DFT results

gallium telluride GaTe, nanosheet by DFT (PBE) => calculated band gap 1.42 eV
MnFe2Ni3 in Pmmm by DFT (PBE) => net magnetic moment 1.47 μB per atom
V$_{10}$B$_{4}$PbSi in I422 by DFT (PBEsol) => density 6.976 g/cm³, mean distance to the nearest neighbour 2.185 Å, lattice constant a 5.840 Å, lattice constant c 11.00 Å, mean distance from Si to its 10 nearest neighbours 2.519 Å, mean distance from Pb to its 10 nearest neighbours 2.641 Å
Ir$_{2}$Pd$_{2}$GeSi in P3m1 by DFT (PBE) => formation energy -0.32 eV per atom
tungsten molybdenum silicide W$_{2}$MoSi$_{6}$ in C222 by DFT (PBEsol) => bulk modulus 230 GPa
GeSi$_{2}$N$_{4}$ in P2$_{1}$/m by HSE06@PBE => calculated band gap 5.21 eV
tungsten molybdenum vanadium sulfide WMoVS$_{6}$ in Cm, nanosheet, 2 layers by DFT-LDA => work function 6.08 eV
L12 CuPd$_{3}$ by DFT (PBE) => bulk modulus 161 GPa